First-principles data

van der Waals heterostructure of monolayer PtSe2 on polar monolayer Al2Se3 (α-In2Se3 structure), 1×1 on 1×1 cells, the polar layer strained to fit, the polar layer's dipole away from PtSe2, which lies on its sixfold side
functional: r2SCAN+rVV10
remark: not checked against measurements
ΔEv (PtSe2 edge minus polar-layer edge): 0.915 eV
EV − E_vac for PtSe2 (E_vac taken beneath the polar layer): -3.817 eV
conduction band edge difference (PtSe2 minus polar layer): 0.607 eV
conduction band minimum of PtSe2 relative to the vacuum level below the polar layer: -2.209 eV